Computed values

compound  system  method  smallest bonded Cu–Cu distance [Å]  maximum Cu–Cu bond length [Å]  length of the Cu-Ga bond to the adsorbed species [Å]
bare Cu(111) surface  surface Cu atom (bonded to 9 Cu, and to Ga of the adsorbate; 0.1 Å below the adsorbate-free surface's top heavy atom) beside intact adsorbed GaF3, θ = 1.14 nm⁻²  r²SCAN+rVV10  2.44  2.60  2.35